Simulation summary

SevenNet-0 (machine-learned potential) gives B1 hafnium carbide a longitudinal wave velocity of the polycrystalline aggregate of 6.041 km s⁻¹, an isotropic aggregate V_S of 3.475 km s⁻¹ and an elastic-constant Debye temperature T_D of 494.1 K. In experiments on it, the Debye temperature is 461 K (NaCl type, 298 K, diffraction, X-ray Debye-Waller factors).

MACE-MPA-0+D3(BJ) (machine-learned potential) predicts that AlAs3Ga3In2Sb3 [Cm] has a longitudinal wave velocity of the polycrystalline aggregate of 4.099 km s⁻¹, an isotropic aggregate V_S of 2.180 km s⁻¹ and an elastic-constant Debye temperature T_D of 240.4 K.

DFT-PBEsol predicts that AlGaInP3 [Cm] has a longitudinal wave velocity of the polycrystalline aggregate of 5.929 km s⁻¹, an isotropic aggregate V_S of 3.320 km s⁻¹ and an elastic-constant Debye temperature T_D of 393.7 K.

DFT-PBEsol predicts that Al2Ga2InP5 [Imm2] has a longitudinal wave velocity of the polycrystalline aggregate of 6.247 km s⁻¹, an isotropic aggregate V_S of 3.516 km s⁻¹ and an elastic-constant Debye temperature T_D of 420.7 K.

PET-OMat-S (machine-learned potential) predicts that Al5As2Ga2InP6 [P1] has a longitudinal wave velocity of the polycrystalline aggregate of 6.149 km s⁻¹, an isotropic aggregate V_S of 3.501 km s⁻¹ and an elastic-constant Debye temperature T_D of 412.6 K.

DFT-PBEsol gives AlAs5In5P [Pmm2] a longitudinal wave velocity of the polycrystalline aggregate of 4.322 km s⁻¹, an isotropic aggregate V_S of 2.350 km s⁻¹ and an elastic-constant Debye temperature T_D of 260.9 K.

PET-MAD-S 1.6 (machine-learned potential) predicts that Ge2Si9Sn [Fmm2] has a longitudinal wave velocity of the polycrystalline aggregate of 6.341 km s⁻¹, an isotropic aggregate V_S of 3.543 km s⁻¹ and an elastic-constant Debye temperature T_D of 414.0 K.

DFT-PBEsol predicts that CoCuNi [P3m1] has a longitudinal wave velocity of the polycrystalline aggregate of 5.952 km s⁻¹, an isotropic aggregate V_S of 3.146 km s⁻¹ and an elastic-constant Debye temperature T_D of 475.4 K.

MACE-MPA-0 (machine-learned potential) gives Sn3Ge4Si2C [Cm] a longitudinal wave velocity of the polycrystalline aggregate of 4.381 km s⁻¹, an isotropic aggregate V_S of 2.316 km s⁻¹ and an elastic-constant Debye temperature T_D of 270.0 K.

DFT-PBEsol predicts that InTe5Tl [I-4] has a longitudinal wave velocity of the polycrystalline aggregate of 2.390 km s⁻¹, an isotropic aggregate V_S of 1.445 km s⁻¹ and an elastic-constant Debye temperature T_D of 148.0 K.

PET-MAD-S 1.6 (machine-learned potential) predicts that Al3Ga2InN5P [Cm] has a longitudinal wave velocity of the polycrystalline aggregate of 7.627 km s⁻¹, an isotropic aggregate V_S of 4.298 km s⁻¹ and an elastic-constant Debye temperature T_D of 606.5 K.

DFT-PBEsol gives Ba2ZrTaO6 [Fm-3m] a longitudinal wave velocity of the polycrystalline aggregate of 6.324 km s⁻¹, an isotropic aggregate V_S of 3.516 km s⁻¹ and an elastic-constant Debye temperature T_D of 481.9 K.